At the dielectric-dependent r²SCAN hybrid on r²SCAN geometries level, the silicon vacancy in the silicon core of the 90° basal Shockley partial dislocation in SiC (silicon carbide) (P6_3mc) (4H polytype, Burgers vector 1/3⟨1-100⟩, line along ⟨11-20⟩, glide plane (0001), core structure: glide set, with the double-period reconstruction, one defect per 12.3 Å of line) (remark: the same calculation in r2SCAN missed its lab check in Si; a neighbour fills the vacancy at the core or in the bulk) shows a binding energy to the dislocation (positive if they attract, charge +1) of 3.54 eV.

According to HSE06 on r²SCAN geometries, Bi dopant at an Si lattice site, 1/2⟨110⟩{001} Lomer edge dislocation, in Si (silicon) (Fd-3m) (Burgers vector 1/2⟨110⟩, line along ⟨110⟩, glide plane (001), core structure: 5/7 ring, one defect per 15.4 Å of line) (remark: the same calculation in r2SCAN missed its lab check; the crystal between the cell's cores is strongly sheared) has a binding energy to the dislocation (positive if they attract, Fermi level 0.23 eV above the valence band) of 0.92 eV and a binding energy to the dislocation (positive if they attract, Fermi level 0.93 eV above the valence band) of 1.18 eV.

According to RPBE on PBEsol geometries, Zn on W's site at the 1/2⟨111⟩ edge dislocation in W (Im-3m) (Burgers vector 1/2⟨111⟩, line along ⟨112⟩, glide plane (110), one defect per 7.7 Å of line) (remark: the same calculation in r2SCAN missed its lab check) has a binding energy to the dislocation (positive if they attract) of 0.99 eV.

At the RPBE on PBEsol geometries level, platinum replacing molybdenum at the pure edge (1/2)⟨111⟩ dislocation in Mo (molybdenum) (Im-3m) (slip vector 1/2⟨111⟩ on (110), line sense along ⟨112⟩, one defect per 7.7 Å of dislocation length) (remark: the same calculation in r2SCAN missed its lab check in other metals) shows a binding energy to the dislocation (positive if they attract) of 1.00 eV.

At the HSE06 on r²SCAN geometries level, substitutional O on the As site at the As-core 30° Shockley partial in GaAs (gallium(III) arsenide) (F-43m) (Burgers vector 1/6⟨112⟩, line along ⟨110⟩, glide plane (111), core structure: glide set, with its core atoms paired along the line, one defect per 16.0 Å of line) (remark: the same calculation in r2SCAN missed its lab check in Si; includes the potential of a charged line, which depends on the cell) shows a binding energy to the dislocation (positive if they attract, Fermi level 0.12 eV above the valence band) of 0.58 eV and a binding energy to the dislocation (positive if they attract, Fermi level 0.93 eV above the valence band) of 2.20 eV.

According to DFT-r2SCAN, interstitial Mg at the threading mixed (a+c) dislocation in GaN (gallium(III) nitride) (P6_3mc) (1/3⟨11-23⟩ dislocation on (1-100), line parallel to [0001], energetically preferred core among those found, defect–defect distance along the line 10.4 Å) (remark: this method missed its lab check in Si; the core shifts or is rebuilt, so it depends on the defects' spacing; may not be converged with the cell's size) has a binding energy to the dislocation (positive if they attract, Fermi level at mid-gap, charge 0 at the core and +2 in the bulk) of 4.04 eV and a binding energy to the dislocation (positive if they attract, charge +2) of 3.49 eV.

At the DFT-r2SCAN level, interstitial cobalt atom at a pure-edge Lomer dislocation in Ge (germanium) (Fd-3m) (Burgers vector 1/2⟨110⟩, line along ⟨110⟩, glide plane (001), core structure: 5/7 ring, one defect per 16.1 Å of line) (remark: this method missed its lab check in Si; the crystal between the cell's cores is strongly sheared) shows a binding energy to the dislocation (positive if they attract, charge 0) of 0.88 eV.